Computed values

## FeB-type MnB (space group Pnma), -1% biaxial strain in the (100) plane
r²SCAN results
magnetic moment per atom: 1.04 μ_B/atom
experiment: unstrained MnB (Pnma): saturation moment per atom = 0.96 μB (extrapolated to 0 K)

## tetragonal ScPtNi2 (space group P4/mmm), at 10 GPa
HSE06 results
magnetic moment per atom: 0.17 μ_B/atom

## orthorhombic GdYMn2Fe2Si4 (space group C222)
HSE06 results
magnetic moment per atom: 2.03 μ_B/atom

## rhombohedral RbRuF6 (space group R-3m)
HSE06 results
magnetic moment per atom: 0.38 μ_B/atom

## rhombohedral KSmSe2 (space group R-3m)
r2SCAN+SOC results
magnetic moment per atom: 1.25 μ_B/atom

## cubic Cs2CoCl6 (space group Fm-3m)
PBEsol results
magnetic moment per atom: 0.11 μ_B/atom

## orthorhombic Mn5Si (space group Cmmm)
PBEsol results
magnetic moment per atom: 0.51 μ_B/atom

## L12 MnNi3 (space group Pm-3m)
HISS results
remark: doubtful: the run may have ended in a false, metastable or unconverged electronic or spin state
magnetic moment per atom: 1.48 μ_B/atom
experiment: saturation moment per atom = 1.015 μB (ordered, annealed 3 weeks at 470 C, extrapolated to infinite field and 0 K, specific magnetization)

## monoclinic WV2S2Se4 (space group Cm)
HSE06+D3(BJ) results
magnetic moment per atom: 0.22 μ_B/atom

## K2MnI5Br (space group I4mm)
HSE06 results
magnetic moment per atom: 0.33 μ_B/atom

## PdNi2Ga (space group P4/mmm), +1.6% biaxial strain in the (110) plane
r2SCAN+SOC results
magnetic moment per atom: 0.23 μ_B/atom

## TiRh2NiB (space group P4/mmm)
HSE06 results
magnetic moment per atom: 0.19 μ_B/atom

## tetragonal CrPt2Pd (space group P4/mmm)
PBEsol results
magnetic moment per atom: 0.65 μ_B/atom

## Rb2MnCl4Br2 (space group I4/mmm), on the lattice of K2MnCl4Br2
PBEsol results
magnetic moment per atom: 0.33 μ_B/atom

## tetragonal FeCuN (space group P4/nmm), at 8 GPa
LDA results
magnetic moment per atom: 0.73 μ_B/atom

## tetragonal Sr2NiO2F2 (space group I4/mmm)
BLYP+SOC results
magnetic moment per atom: 0.10 μ_B/atom

## MnNi7 (space group Fm-3m), -1.5% biaxial strain in the (001) plane
TM results
magnetic moment per atom: 0.98 μ_B/atom

## tetragonal Co4Ga3Ge (space group P4/mmm), +1% uniaxial strain along [110]
LDA results
magnetic moment per atom: 0.15 μ_B/atom

## L12 Ni3Al, +3.6% biaxial strain in the (110) plane
HSE06 results
magnetic moment per atom: 0.32 μ_B/atom
experiment: unstrained Ni3Al (Pm-3m): saturation moment per atom = 0.0563 μB (magnetization measurement)

## NaRhF6 (space group R-3)
r²SCAN results
magnetic moment per atom: 0.25 μ_B/atom

## cubic Fr2MoCuI6 (space group Fm-3m), at 1 GPa
PBE0 results
remark: not the ground state
magnetic moment per atom: 0.30 μ_B/atom

## hexagonal ZrNbVN3 (space group P6322)
MS-B86bl results
magnetic moment per atom: 0.09 μ_B/atom

## tetragonal Fr2MoOBr5 (space group I4mm)
HLE17 results
magnetic moment per atom: 0.11 μ_B/atom

## cubic PtNiSi (space group F-43m), on the lattice of PtPdSi
LAK results
remark: doubtful
magnetic moment per atom: 0.13 μ_B/atom

## orthorhombic CuSiO3 (space group Pmma)
rVV10 results
remark: not the ground state
magnetic moment per atom: 0.20 μ_B/atom

## trigonal CrTiSi3C5 (space group P3m1)
PBEsol results
magnetic moment per atom: 0.20 μ_B/atom

## tetragonal PrRuSi (space group P4/nmm), on the lattice of PrCoSi
MS-B86bl results
remark: 4f moments left out
magnetic moment per atom: 0.00 μ_B/atom

## cubic Mg3MnO4 (space group Pm-3m)
LDA results
magnetic moment per atom: 0.00 μ_B/atom

## cubic Ba2IrZnO6 (space group Fm-3m), +2% biaxial strain in the (001) plane, other dimensions held
PBEsol+SOC results
remark: not the ground state
magnetic moment per atom: 0.19 μ_B/atom

## Pd2CoAu (space group P4/mmm)
MN15-L results
magnetic moment per atom: 0.67 μ_B/atom

## tetragonal BaFe2Sb2 (space group I4/mmm)
HSE06 results
remark: not the ground state
magnetic moment per atom: 1.23 μ_B/atom

## orthorhombic Co4AlIn2Ge (space group Pmmm)
r2SCAN+rVV10 results
magnetic moment per atom: 0.34 μ_B/atom